DFT results

Calculations on C (space group Fd-3m) with PET-OMAD-S (machine-learned potential) yield an energy difference ΔE with respect to the C2/m phase of -223.9 meV/atom.